DFT results

Task: estimate the vdW-DF3-opt1 result for CuGa3Bi2Se2 in P-4m2.
Answer: DOS near EF (about ±0.2 eV) 0.204 states/eV per atom

Q: What does GGA-PBEsol give for Ti2SiGe3 in Cm?
A: The DOS near EF (about ±0.2 eV) is 0.537 states/eV per atom, the unscreened plasma energy averaged over polarisation directions is 5.777 eV and the ρ0λ averaged over transport directions is 9.636 10⁻¹⁶ Ω m².

Task: estimate the GGA-PBEsol result for Y2Tl2SSe3 in P3m1 (remark: doubtful).
Answer: CBM effective mass 0.41 mₑ

Task: estimate the SG4 result for Mg2ZrN2 in P-3m1.
Answer: volume per atom 13.5 Å3/atom

Q: What does GGA-PBEsol give for Li2Be2PAs in P-6m2?
A: The static dielectric constant ε0 is 25.9.

Task: estimate the r²SCAN result for BaAlGaSe4 in Ama2 (+1.5% uniaxial strain along [001]).
Answer: frequency of the lowest Γ-point optical mode (negative values denote imaginary frequencies) 36.02 cm^-1, ⟨ε∞⟩ 4.997 and orientationally averaged refractive index in the long-wavelength limit 2.235

Task: estimate the GGA-PBEsol result for Nb3W2Mo in P2/m.
Answer: volume per atom 16.4 Å3/atom

Task: estimate the PET-OMat-S (machine-learned potential) result for ZrTi2Ni3Si3 in P3m1 (on the lattice of ZrTi2Pt3Si3) (remark: without LO-TO splitting).
Answer: highest optical phonon frequency at Γ 276 cm^-1

Q: What does LDA give for PdAgZn2 in Fm-3m?
A: The DOS near EF (about ±0.2 eV) is 0.313 states/eV per atom and the average vF is 11.35 10⁵ m/s.

Q: What does SevenNet-l3i5 (machine-learned potential) give for stannite copper zinc germanium selenide in I-42m?
A: The formation enthalpy is -0.37 eV atom⁻¹.

Task: estimate the MACE-MPA-0 (machine-learned potential) result for Sc3Pd2Au in P4/mmm.
Answer: compression modulus 92 GPa

Q: What does WC give for LaAgCdSb2 in P3m1 (at 1 GPa)?
A: The theoretical lowest direct band-gap energy E_dir is 0.550 eV.

Task: estimate the HSE result for Rb2In2SiGe3O12 in P1.
Answer: theoretical lowest direct band-gap energy E_dir 4.434 eV

Q: What does MACE-MPA-0 (machine-learned potential) give for TiPtAu in P4/nmm?
A: The frequency of the lowest Γ-point optical mode (negative values denote imaginary frequencies) is 66.36 cm^-1.

Q: What does BEEF-vdW give for Hf2Pd3Ag in P4mm (+0.5% uniaxial strain along [001])?
A: The DOS near EF (about ±0.2 eV) is 0.392 states/eV per atom, the energy relative to the unstrained structure is 0.237 meV/atom and the uniaxial stress (+ tensile, − compressive) is 0.781 GPa.

Q: What does r²SCAN give for Sr4Te2BrCl3 in Cm?
A: The formation enthalpy is -2.47 eV atom⁻¹.

Task: estimate the r²SCAN result for SrO2 in Immm.
Answer: a 4.234 angstrom, cell parameter along the b axis 4.402 angstrom, cell length c 4.895 angstrom, density 4.354 g/cm³, average distance from each atom to its closest neighbor 1.851 angstrom and average distance between Sr and its 8 nearest neighbours 2.563 angstrom
Experiment gives SrO2 (I4/mmm) a density of 4.78 g/cm³.

Task: estimate the GGA-PBEsol result for TaTiN2 in Pmma (on the lattice of TaMoN2).
Answer: intrinsic resistivity at 300 K 20.0 μΩ-cm

Task: estimate the GGA-PBEsol result for Li2AuCoO4 in Pm.
Answer: ⟨dNN⟩ (Li site, 6-fold coordination) 2.257 angstrom

Q: What does GGA-PBEsol give for CaCuO2 in P4/mmm (+1% uniaxial strain along [100])?
A: The frequency of the lowest Γ-point optical mode (negative values denote imaginary frequencies) is 111.1 cm^-1.

Task: estimate the MACE-MPA-0 (machine-learned potential) result for WRu2 in P-1 (remark: doubtful).
Answer: compression modulus 333 GPa

Task: estimate the HSE result for LuCo2Ge2 in I4/mmm (+3% uniaxial strain along [001]).
Answer: DOS near EF (about ±0.2 eV) 0.232 states/eV per atom, energy relative to the unstrained structure 7.963 meV/atom and uniaxial stress (+ tensile, − compressive) 5.544 GPa

Q: What does GGA-PBEsol give for RaSrSTe in R3m (+3% uniaxial strain along [0001], other dimensions held)?
A: The energy relative to the unstrained structure is 5.956 meV/atom and the uniaxial stress (+ tensile, − compressive) is 1.800 GPa.

Q: What does GGA-PBEsol give for LuO3 in Cmcm?
A: The frequency of the lowest Γ-point optical mode (negative values denote imaginary frequencies) is -228.5 cm^-1.

Task: estimate the PET-OMAD-S (machine-learned potential) result for β-TiCu3 (-3% uniaxial strain along [010], other dimensions held).
Answer: energy relative to the unstrained structure 7.464 meV/atom and uniaxial stress (+ tensile, − compressive) -6.514 GPa

Q: What does HSE give for InAl2Sn in Fm-3m (remark: doubtful)?
A: The DOS near EF (about ±0.2 eV) is 0.463 states/eV per atom and the average vF is 11.06 10⁵ m/s.

Q: What does PET-MAD-S 1.6 (machine-learned potential) give for LiAuTe in P63mc?
A: The isotropic shear modulus μ (Hill approximation) is 11.88 GPa, the polycrystalline Young's modulus (Hill) is 33.15 GPa, the elastic constant C11 is 75.44 GPa, the elastic constant C12 is 55.04 GPa, the elastic constant C13 is 29.65 GPa and the elastic constant C33 is 95.27 GPa.

Task: estimate the GGA-PBEsol result for Hf3NbAl2C2 in P3m1.
Answer: theoretical energy gap 0.00 eV

Task: estimate the r²SCAN result for GaAl2P3 in P3m1 (at 1 GPa) (remark: without LO-TO splitting).
Answer: highest optical phonon frequency at Γ 458 cm^-1

Task: estimate the GGA-PBEsol result for Ba2Cu2Cd2S5 in C2/m (+2% uniaxial strain along [001], other dimensions held) (remark: doubtful).
Answer: static dielectric constant ε0 16.6

Q: What does r²SCAN give for BeHgMg2Te4 in R3m?
A: The frequency of the lowest Γ-point optical mode (negative values denote imaginary frequencies) is 21.66 cm^-1, the ⟨ε∞⟩ is 6.754 and the orientationally averaged refractive index in the long-wavelength limit is 2.599.

Task: estimate the HSE result for Sr2CaRuO6 in I4/m (remark: doubtful).
Answer: theoretical energy gap 0.66 eV